Q: What does r²SCAN give for a Zn atom (bonded to 4 O; 2.72 Å from the defect) at interstitial H (charge +1; as a hydroxyl; nearest metals Zn at 2.3 Å, Zn at 2.3 Å, Zn at 2.6 Å, Zn at 2.6 Å and Zn at 2.7 Å) in amorphous In-Zn oxide (In:Zn = 1:5) (remark: not checked against measurements; a learned potential made the glass; without the cell's charged background, about 0.2 eV higher per unit of positive charge; with the core hole its sign may differ)?
A: The Zn 1s binding energy shift without final-state effects, relative to the Zn average in the defect-free film is 0.04 eV and the initial-state ΔBE(Zn 1s) vs. the same atom without the defect is -0.09 eV.

Task: estimate the r²SCAN result for a Zn atom (bonded to 4 O; 3.13 Å from the defect) at interstitial H (charge -1; as H on metal; nearest metals Zn at 1.7 Å, Ga at 1.7 Å, Zn at 2.7 Å, Zn at 3.0 Å and Zn at 3.1 Å) in Ga-Zn-O in the amorphous phase (Ga:Zn at. ratio 1:2) (remark: not checked against measurements; a learned potential made the glass; usually not the lowest form at this charge; without the cell's charged background, about 0.2 eV higher per unit of positive charge; with the core hole its sign may differ).
Answer: Zn 1s binding energy shift without final-state effects, relative to the Zn average in the defect-free film -0.35 eV and initial-state ΔBE(Zn 1s) vs. the same atom without the defect 0.18 eV

Task: estimate the r²SCAN result for a Zn atom (bonded to 4 O; 2.32 Å from the defect) at two interstitial H from a split H2 (charge 0; as one H on metal and a hydroxyl; the metals nearest to either H are Zn at 1.7 Å, Zn at 1.7 Å, Zn at 2.3 Å, Ga at 2.4 Å and Ga at 2.6 Å) in low-density a-InGaZnO4 model with ρ = 5.53 g·cm⁻³ (remark: not checked against measurements; a learned potential made the glass; with the core hole its sign may differ).
Answer: Zn 1s binding energy shift without final-state effects, relative to the Zn average in the defect-free film 0.13 eV and initial-state ΔBE(Zn 1s) vs. the same atom without the defect 0.50 eV

Q: What does r²SCAN give for a Zn atom (bonded to 4 O; 3.69 Å from the defect) at an O vacancy holding two H (charge +2; as one H on metal and a hydroxyl; the missing O was bonded to 4 Zn; nearest metals Zn at 1.8 Å, Zn at 2.1 Å, Zn at 2.7 Å, Zn at 2.9 Å and Ga at 3.5 Å) in In-Ga-Zn oxide (amorphous, 1:3:6 metal atomic ratio) (remark: not checked against measurements; a learned potential made the glass; without the cell's charged background, about 0.2 eV higher per unit of positive charge; with the core hole its sign may differ)?
A: The Zn 1s binding energy shift without final-state effects, relative to the Zn average in the defect-free film is 0.24 eV and the initial-state ΔBE(Zn 1s) vs. the same atom without the defect is 0.16 eV.

Task: estimate the r²SCAN result for a Zn atom (bonded to 4 O; 2.38 Å from the defect) at interstitial H (charge -1; as a hydroxyl; nearest metals Zn at 2.4 Å, Zn at 2.5 Å, In at 2.9 Å, Zn at 3.0 Å and In at 3.1 Å) in In-Zn-O in the amorphous phase (In:Zn at. ratio 1:2) (remark: not checked against measurements; a learned potential made the glass; it may ionize in a larger cell; metals trap two of the electrons, and in HSE06 such forms are almost never as stable as charge +1; includes a lasting rearrangement of the glass; without the cell's charged background, about 0.2 eV higher per unit of positive charge; with the core hole its sign may differ).
Answer: Zn 1s binding energy shift without final-state effects, relative to the Zn average in the defect-free film -0.18 eV and initial-state ΔBE(Zn 1s) vs. the same atom without the defect -0.22 eV

Task: estimate the r²SCAN result for a Zn atom (bonded to 4 O; 3.45 Å from the defect) at interstitial H (charge -1; as H on metal; nearest metals Zn at 1.6 Å, Zn at 1.7 Å, Ga at 3.3 Å, Zn at 3.4 Å and Zn at 3.5 Å) in amorphous Ga-Zn oxide (Ga:Zn = 1:5) (remark: not checked against measurements; a learned potential made the glass; usually not the lowest form at this charge; includes a lasting rearrangement of the glass; without the cell's charged background, about 0.2 eV higher per unit of positive charge; with the core hole its sign may differ).
Answer: Zn 1s binding energy shift without final-state effects, relative to the Zn average in the defect-free film -0.01 eV and initial-state ΔBE(Zn 1s) vs. the same atom without the defect 0.36 eV